{"formula": "zinc-blende BeS", "sg": "F-43m", "case": "on the r2SCAN structure", "xc": "PBE0", "calculated direct band gap [eV]": 7.52}